Task: estimate the transition-state theory on HSE06-D3(BJ)//r²SCAN+rVV10 result for the etch step (*O)3Si(OH) + HF(g) → (*O)2SiF(OH) + *OH (HF breaking the Si-O back bond) on SiO2 (amorphous, free surface OH: 1.4 nm⁻²) (at the Si atom initially coordinated to four O atoms at 1.62, 1.63, 1.65 and 1.66 Å, breaking the 1.66 Å bond, 1.45 nm² supercell) (remark: r2SCAN+rVV10 missed its lab check on barriers; one patch of a glass that a learned potential made; one site of one small amorphous model; the surface is metastable, as it has a lower form).
Answer: log10(k/s⁻¹) for barrier crossing from the adsorbed state at 25 °C -1.4, log10(k/s⁻¹) for barrier crossing from the adsorbed state at 250 °C 4.2 and log10(k/s⁻¹) for barrier crossing from the adsorbed state at 600 °C 7.2

Q: What does transition-state theory on RPBE//r²SCAN+rVV10 give for the etch step (*N)SiF3 + HF(g) + HF(g) → *NH + HF(g) + SiF4(g) (HF breaking the last Si-N back bond, with a second HF as the proton's relay; once the site has reacted with 2 HF) on amorphous Si3N4 with 4.3 × 10¹⁴ F/cm² and 4.3 × 10¹⁴ NH/cm² (Si site with initial Si-F bond lengths of 1.57, 1.57 and 1.58 Å and Si-N of 1.68 Å, cleavage of the 1.68 Å bond, 1.16 nm² surface cell) (remark: r2SCAN+rVV10 missed its lab check on barriers; a higher saddle may lie on the way; a proton is already shared or passed in the adsorbed state; its edge-sharing tetrahedra may be unusually reactive; one patch of a glass that a learned potential made; one site of one small amorphous model; the reference surface relaxed to a lower form; the surface is metastable, as it has a lower form)?
A: The log10(k/s⁻¹) for barrier crossing from the adsorbed state at 25 °C is -10.7, the log10(k/s⁻¹) for barrier crossing from the adsorbed state at 250 °C is -0.9 and the log10(k/s⁻¹) for barrier crossing from the adsorbed state at 600 °C is 4.4.